{"formula": "the reaction Ru(acac)2(CO)2* → Ru(acac)(CO)2* + acac* on Ru(10-15) precovered with 5.9 CO per nm²", "case": "1.69 nm² cell, acac: acetylacetonate", "xc": "rev-vdW-DF2", "remark": "DFT didn't follow the whole path", "d(Ru–O) at the transition state for the bond being cleaved [Å]": 4.38, "absolute value of the transition-state imaginary frequency, frozen slab [cm-1]": 69, "Bader charge on the adsorbate in the transition state (net) [e]": -0.82, "E_ZPE(TS) − E_ZPE(IS) [eV]": -0.09}
{"formula": "reaction Ru(CH3C(O)CHC(CH2)O)(acac)2* → Ru(acac)2* + CH3C(O)CHC(CH2)O* on Al/Ru-terminated RuAl(110)", "case": "acac: acetylacetonate", "xc": "rev-vdW-DF2", "remark": "a much lower path may exist; the saddle is mainly another motion than the bond's breaking", "d(Ru–O) at the transition state for the bond being cleaved [Å]": 2.39, "absolute value of the transition-state imaginary frequency, frozen slab [cm-1]": 62, "Bader charge on the adsorbate in the transition state (net) [e]": -3.30, "E_ZPE(TS) − E_ZPE(IS) [eV]": -0.07}